Simulation summary

transition-state theory on PBEsol with r2SCAN+rVV10's prefactor run on adsorbed Mn monomer on Mo(110) stretched biaxially by 1.5% (remark: not checked against measurements) finished: per-path rate constant for hopping in the lowest-barrier direction at 25 °C = 1.3e+07 s⁻¹, per-path rate constant for hopping in the lowest-barrier direction at 100 °C = 1.4e+08 s⁻¹, per-path rate constant for hopping in the lowest-barrier direction at 250 °C = 2.2e+09 s⁻¹, per-path rate constant for hopping in the lowest-barrier direction at 400 °C = 1e+10 s⁻¹
G0W0@ωB97X-D3(BJ)//ωB97X-D3(BJ) run on gaseous Fe(C2H4)(CO)3, name: tricarbonyl(ethylene)iron (remark: not checked against measurements; a ground state's spin is unsure) finished: vertical ionization energy from occupied level 1 (counted from the HOMO, degenerate levels as one) = 7.3 eV, vertical ionization energy from occupied level 2 (counted from the HOMO, degenerate levels as one) = 7.5 eV, vertical ionization energy from occupied level 3 (counted from the HOMO, degenerate levels as one) = 7.7 eV, vertical ionization energy from occupied level 4 (counted from the HOMO, degenerate levels as one) = 8.0 eV, vertical ionization energy from occupied level 5 (counted from the HOMO, degenerate levels as one) = 8.0 eV, vertical ionization energy from occupied level 6 (counted from the HOMO, degenerate levels as one) = 8.4 eV
G0W0@ωB97X-D3(BJ)//ωB97X-D3(BJ) run on gaseous SbMe2(NHMe), name: dimethyl(methylamido)antimony (remark: not checked against measurements) finished: vertical ionization energy from occupied level 14 (counted from the HOMO, degenerate levels as one) = 22.6 eV, vertical ionization energy from occupied level 15 (counted from the HOMO, degenerate levels as one) = 26.7 eV
r2SCAN+rVV10 run on bare GaAs(110) slab, etch step COF2(g) → COF (on 1 As) + F (on 1 Ga) (COF2 breaking its C-F bond), 1.35 nm² cell (remark: its k-points omit Γ, so the gap may be too wide) finished: highest occupied orbital energy of the initial slab on the absolute vacuum scale = -5.54 eV, lowest unoccupied level of the slab relative to the vacuum level before reaction = -3.86 eV
r2SCAN on r2SCAN+rVV10 geometries run on isolated slab of 6 cation layers cleaved from bulk rutile TiO2 (P42/mnm) along the (110) plane, 2×1 cell, bare, doped with 2 La for Ti and 1 O vacancy per 38 Å² cell, dopants in the outermost cation layer (remark: the same calculation in r2SCAN+rVV10 missed its lab check) finished: dopant segregation energy (mid-film reference, negative when segregation is favored) = -0.304 eV per La
RPBE on r2SCAN+rVV10 geometries run on short-circuited W(110)/ZrO2(001)/W(110) capacitor with a polar Pca2_1 film, 8 cation planes thick, bcc W strained to fit the film, abrupt single-domain model, polarization counted from cubic fluorite, with 1 O added for each outermost cation at its top interface, at the bottom electrode (remark: the same calculation in r2SCAN+rVV10 missed its lab check; includes any change in the interface's bonding) finished: Δφ_Bn on switching P from pointing toward the electrode to pointing away from it = -0.40 eV
r2SCAN meta-GGA run on a-In-Ga-O (cation ratio In:Ga = 3:1), Ga atom (bonded to 4 O; 3.67 Å from the defect) at an O vacancy (charge +2; the missing O was bonded to 3 In and 1 Ga; nearest metals In at 2.1 Å, Ga at 2.4 Å, In at 2.5 Å, In at 2.7 Å and Ga at 3.3 Å) (remark: not checked against measurements; a learned potential made the glass; without the cell's charged background, about 0.2 eV higher per unit of positive charge; with the core hole its sign may differ) finished: initial-state contribution to the Ga 1s binding energy shift from the average over Ga atoms in the defect-free film = 0.64 eV, initial-state ΔBE(Ga 1s) vs. the same atom without the defect = 0.43 eV
DD-PBE0 on HSE06 geometries run on HfSiO4 [I41/amd], Fe on Hf's site, charge +1, spin 7/2, about C1 symmetry, nucleus: O with 1 Si at 1.63 Å, 1 Fe at 1.98 Å and 1 Hf at 2.26 Å, 1.98 Å from the atom with the most spin finished: a_iso(¹⁷O) = -12.1 MHz, anisotropic ¹⁷O hyperfine coupling constant b (A∥ = a + 2b) = -1.48 MHz, ¹⁷O C_Q = -3.58 MHz, integrated spin magnetization in the atom's Voronoi volume = 0.102 electrons